At the r2SCAN on HSE06 geometries level, the C–vacancy pair (v$_{\mathrm{Ge}}$–C$_{\mathrm{Ge}}$) in germanium-I (at the measured lattice, charge -3, spin 1/2, about Cs symmetry, nucleus: Ge with 4 Ge at 2.44 to 2.48 Å, 3.55 Å from the atom with the most spin) (remark: the isotropic part lacks core polarization) shows an isotropic ⁷³Ge hyperfine coupling a of -12.6 MHz and an axial ⁷³Ge hyperfine coupling b (A∥ = a + 2b) of -2.50 MHz.